| Compound | Symmetry | Case | Method | Remark | Result |
|---|---|---|---|---|---|
| ScAl | Pm-3m | interstitial S, under 1 bar each of H2S and H2, if no compound forms | r2SCAN+rVV10 on rescaled r2SCAN geometries | not checked against measurements; beyond the dilute limit, so only a formal value | log₁₀ ceq (dissolved S atoms per host atom, T = 100 °C) 3.2; log₁₀ ceq (dissolved S atoms per host atom, T = 400 °C) 0.6; log₁₀ ceq (dissolved S atoms per host atom, T = 800 °C) -0.5 |
| Si2CN4 | Aea2 | Ta on Si's site, with the pure elements as reservoirs | r2SCAN with HSE06 band edges | not checked against measurements | E_form (EF at midgap) 1.96 eV; ground-state defect charge for EF − EV = Eg/2 1 e |
| polar Pca2₁ ZrO2 containing Sc on 12.5% of cation sites together with compensating O-site vacancies on 3.12% of O sites | - | (001) thin film under -2% epitaxial strain, equal biaxial, one Zr28Sc4O62 SQS supercell, single-domain, Cartesian 1 along the longest lattice vector of the polar cell, 3 along +P with fluorite as the zero of polarization | r2SCAN+rVV10 | not checked against measurements; the polar phase is strongly distorted | piezoelectric stress coefficient e33 2.06 C m⁻²; piezoelectric stress coefficient e31 4.15 C m⁻²; piezoelectric stress coefficient e32 -2.46 C m⁻²; piezoelectric stress coefficient e15 0.52 C m⁻²; piezoelectric stress coefficient e24 1.26 C m⁻² |
| MoSi2(112) surface reaction MoO2Br2* → MoO2Br* + Br* (tetragonal structure, Si-terminated slab, 6.5 at./nm² of preadsorbed Br) | - | slab cell with a surface area of 1.24 nm² | r2SCAN+rVV10//rev-vdW-DF2 | the same calculation in rev-vdW-DF2 missed its lab check on clean surfaces' barriers; the layer has a lower arrangement that the search missed; the surface itself rearranges; no saddle, and the path may rise further | maximum energy along the proposed reaction path, relative to the gas-phase reactant -1.50 eV |
| hydroxylated m-HfO2(001) at a bridging OH coverage of 7.6 nm⁻² | - | surface O atom (bonded to O and 3 Hf; 2.2 Å below the adsorbate-free surface's top heavy atom) beside reacted F2 (split into 2 × F (on Hf)), surface concentration Γ = 0.95 nm⁻² | HSE06 ΔSCF on r2SCAN+rVV10 geometries | its lab check passed, but had no case like this; other products may be lower; less sure, as electrons probably drifted into a level that the hole pulls down | O 1s core ionization energy (relative to the vacuum level of the surface with no adsorbate, calibrated using one experimental peak) 537.66 eV; O 1s CLS relative to the substrate component 2.35 eV |
| gaseous Sc(SiH3)3 | - | name: tris(silyl)scandium | binary-encounter-Bethe (BEB) theory on G0W0 levels//ωB97X-D3(BJ) | not checked against measurements | peak electron-impact total ionization cross section (TICS) 19.5 Å²; electron energy at the peak of the ionisation cross section 56 eV |
| OH-terminated amorphous InGaZnO4 (6.9 OH nm⁻²) | - | band of the bend of OH bonded to Ga and W (the 3rd highest in wavenumber of 3 such; one mode per cell) at the reacting site after the step O-WF5* + H2O → O-WF4(OH)* + HF (earlier: WF6 binds at O-H and loses F as HF), 1.2 nm² per periodic cell | PBEsol | not checked against measurements; one small patch, and a learned potential made the glass; the product may have lower forms; rough, from few k-points | IIR per cell (in-plane, x + y) 16 km/mol |
| clean Si-Co-Si trilayer-terminated CoSi2(111) | - | O atom (in O3Ru; bonded to Ru, and to Si of the surface; O-Ru 2.01 Å, O-surface Si 1.62 Å) of reacted RuO4 (split into O3Ru (on Co and Si) and O (on Co and Si)), surface concentration Γ = 0.91 nm⁻² | r2SCAN ΔSCF on r2SCAN+rVV10 geometries | its lab check passed, but had no case like this; other products may be lower | O 1s binding energy (referenced to the Fermi level, calibrated to one measured line) 529.26 eV |
| Ni (nickel) | Fm-3m, cubic | free-standing [110] nanowire (d = 0.87 nm), 14 atoms/cell, 300 K, I ∥ wire axis | r2SCAN on rescaled PBEsol geometries | not checked against measurements | Sharvin conductance at a Fermi-level offset of -0.2 eV 11.6 G₀; Sharvin conductance at a Fermi-level offset of -0.1 eV 11.2 G₀; Sharvin conductance at a Fermi-level offset of +0.1 eV 12.8 G₀; Sharvin conductance at a Fermi-level offset of +0.2 eV 13.0 G₀ |
| surface reaction CH3OH_ads → CH2OH_ads + H_ads on Mo(110) with 1.8 × 10¹⁴ cm⁻² of preadsorbed CH2CHCHCH2 | - | slab cell with a surface area of 1.12 nm² | rev-vdW-DF2 | the layer has a lower arrangement that the search missed | d(C–H) at the transition state for the bond being cleaved 1.46 Å; magnitude of the imaginary frequency at the transition state in the rigid-slab approximation 1096 cm-1; net Bader charge of the adsorbate at the transition state -0.40 e; change in forward activation energy on including zero-point energy -0.18 eV |
| otherwise H-covered 2×1 surface of 3C-SiC(001) | - | reaction PH2* → PH* + H* (decomposition of an adsorbed fragment; the group's H moves to a surface Si atom that is bonded to its site) at the two atoms of one dimer (Si-PH2 and bare Si), in-plane supercell area 1.52 nm² | HSE06-D3(BJ)//r2SCAN+rVV10 | r2SCAN+rVV10 missed its lab check on barriers; the reference surface relaxed to a lower form | ΔE‡ 1.06 eV; backward reaction barrier 1.40 eV |
| dissociation of CH3CH2CH2CH3* into CH3CH2CH2CH2* and H* on the Si-terminated TiSi(210) surface (lattice parameters b < c < a) | - | - | harmonic transition-state theory on RPBE//rev-vdW-DF2 | the reactant is unbound in this method, so this means little | lg(k_fwd/s⁻¹) at 200 °C -0.9; lg(k_fwd/s⁻¹) at 300 °C 1.4; lg(k_fwd/s⁻¹) at 400 °C 3.0 |